compound & space group & case & method & remark & surface energy [J/m²] \\
\hline
Y3Au2Ag3 & P-62m & (10-10) surface, 12.8 Å film & HSE & doubtful: it includes the strain energy of another functional's geometry & 1.38 \\